Computed values

HSE06 run on monoclinic HfO2 (P21/c), Ba on Hf's site next to Ba on Hf's site, charge -1, spin 1/2, about C1 symmetry, nucleus: Hf with 7 O at 2.07 to 2.32 Å, 3.79 Å from the atom with the most spin (remark: this charge is never the stable one; the isotropic part lacks core polarization) finished: principal ¹⁷⁷Hf hyperfine value (smallest in size) = 7.02 MHz, principal ¹⁷⁷Hf hyperfine value (middle in size) = 7.72 MHz, principal ¹⁷⁷Hf hyperfine value (largest in size) = 19.3 MHz